Calculated properties

We ran DFT (r2SCAN) on MgLiAgTiSe4 [I-4] and found that its mean electron effective mass is 0.89 m_e.